{"compound": "4H-silicon carbide", "system": "C self-interstitial adjacent to interstitial O, 4H polytype, charge -2, C1 symmetry, local vibrational mode: the 2nd highest of 4 found about its light atoms", "method": "r²SCAN", "harmonic wavenumber [cm-1]": 1106, "harmonic wavenumber (¹³C in place of ¹²C at the defect's C) [cm-1]": 1090, "harmonic wavenumber (¹⁸O in place of ¹⁶O at the defect's O) [cm-1]": 1103, "harmonic wavenumber (¹³C in place of ¹²C at a C 1.47 Å from the defect's C) [cm-1]": 1090}
{"compound": "hydroxylated monoclinic HfO2(-111) with terminal and bridging OH densities of 2.3 and 2.3 nm⁻² respectively", "system": "band of the O-H stretch of OH bonded to Hf (one mode per cell) at the reacting site before the step O-H* + RuCp2 → O-Ru(C5H5)* + CpH, lateral cell size 1.3 nm²", "method": "GGA-PBEsol", "remark": "such values missed their lab check in r2SCAN+rVV10", "harmonic wavenumber [cm-1]": 3705}
{"compound": "alpha-quartz GeO2", "space_group": "P3121", "system": "Si on Ge's site next to Si on Ge's site, charge 0, C1 symmetry, local vibrational mode: the 12th highest of 16, in a phonon gap", "method": "r²SCAN", "remark": "its lab check passed, but had no case like this", "harmonic wavenumber [cm-1]": 417, "harmonic wavenumber (³⁰Si in place of ²⁸Si at both of the defect's Si) [cm-1]": 414}
{"compound": "bare Ru(0001)", "system": "band of the Ni-C stretch of C bonded to Ni and O (one mode per cell) at the reacting site after the step Ni(CO)4 → Ni(CO)3* + CO*, 1.0 nm² cell", "method": "GGA-PBEsol", "remark": "such values missed their lab check in r2SCAN+rVV10; the product may have lower forms", "harmonic wavenumber [cm-1]": 507}
{"compound": "α-cristobalite SiO2(101) with 4.9 single silanols per nm²", "system": "band of the rock of CH3 bonded to Si (mixed with the antisymmetric Si-C stretch of CH3 bonded to Si; the 3rd highest in wavenumber of 3 such; 2 modes per cell) at the reacting site before the step O-SiMe3* + HfCl4 → O-HfCl3* + SiMe3Cl (earlier: SiMe3(NMe2) binds at O-H and loses NMe2 as HNMe2), 1.6 nm² cell", "method": "GGA-PBEsol", "remark": "such values missed their lab check in r2SCAN+rVV10; less sure, as it couples to atoms that were held", "harmonic wavenumber (intensity-weighted mean) [cm-1]": 641}
{"compound": "HfZrO4 (HZO)", "space_group": "Pc", "system": "Hf-site Si adjacent to the O self-interstitial, polar orthorhombic phase, Hf and Zr in alternate (001) planes, charge -2, at a 3-fold site of O, C1 symmetry, local vibrational mode: the 2nd highest of 3 found about its light atoms, mainly a stretch of O-Si", "method": "r²SCAN", "remark": "its lab check passed, but had no case like this; may lie within the host's longitudinal optical band", "harmonic wavenumber [cm-1]": 829, "harmonic wavenumber (¹⁸O in place of ¹⁶O at the defect's O) [cm-1]": 826, "harmonic wavenumber (³⁰Si in place of ²⁸Si at the defect's Si) [cm-1]": 822, "harmonic wavenumber (¹⁸O in place of ¹⁶O at an O 1.67 Å from the defect's Si) [cm-1]": 816}
{"compound": "bare hexagonal La2O3(0001)", "system": "gain peak (mostly the antisymmetric C-H stretch of CH3 bonded to N; the higher in wavenumber of 2 such) in the infrared difference spectrum (after less before, reacting groups only, field normal to the surface, 20 cm-1 line width) of the step SiMe3(NMe2) → SiMe3* + NMe2*, 1.2 nm² cell", "method": "r2SCAN+rVV10", "remark": "such values missed their lab check in r2SCAN+rVV10; the product may have lower forms", "harmonic wavenumber [cm-1]": 3020}
{"compound": "Si(100)-(2×1) with 0.5 ML NH2 and 0.5 ML H (one of each on every dimer, NH2 all on one side of the row)", "system": "band of the scissor of CH2 bonded to C and N (mixed with the antisymmetric deformation of CH3 bonded to C; 2 modes per cell) at the reacting site after the step N-H* + Hf(NEtMe)4 → N-Hf(NEtMe)3* + HNEtMe, lateral cell size 1.2 nm²", "method": "r2SCAN+rVV10", "remark": "the product may have lower forms", "harmonic wavenumber (intensity-weighted mean) [cm-1]": 1461, "harmonic wavenumber with D in place of H [cm-1]": 1060}
{"compound": "bare Ta(110)", "system": "band of the C-C stretch of CH bonded to two C and Ru (the lower in wavenumber of 2 such; one mode per cell) at the reacting site after the step RuCp2 → Ru(C5H5)* + C5H5*, 1.2 nm² cell", "method": "rev-vdW-DF2", "remark": "such values missed their lab check in r2SCAN+rVV10; the product may have lower forms", "harmonic wavenumber [cm-1]": 1105}
{"compound": "molybdenite (molybdenum disulfide)", "space_group": "P6_3/mmc", "system": "S-site C adjacent to Mo-site W, 2H polytype, at the measured lattice, charge 0, Cs symmetry, local vibrational mode: the 3rd highest of 3", "method": "HSE", "harmonic wavenumber [cm-1]": 607}
{"compound": "clean Mo(110) surface", "system": "loss peak (mostly the symmetric stretch of H bonded to Mo and Si) in the infrared difference spectrum (after less before, reacting groups only, field normal to the surface, 20 cm-1 line width) of the step SiH2* → SiH* + H* (earlier: SiH4 dissociates at its bond to H, then the fragment gives H to the face), lateral cell size 1.1 nm²", "method": "r2SCAN+rVV10", "remark": "such values missed their lab check in r2SCAN+rVV10; the product may have lower forms", "harmonic wavenumber [cm-1]": 1568}
{"compound": "AlN (aluminum nitride)", "system": "antisite N on the Al sublattice, charge +3, Cs symmetry, local vibrational mode: the 2nd highest of 2", "method": "RPBE at r2SCAN's lattice", "harmonic wavenumber [cm-1]": 1007}